Simulation summary

At the rev-vdW-DF2 level, Mo(PF3)6 on Si-terminated hexagonal MoSi2(10-11) shows a longest Mo-P bond length within the adsorbate of 2.38 Å and a longest F-P bond length within the adsorbate of 1.58 Å.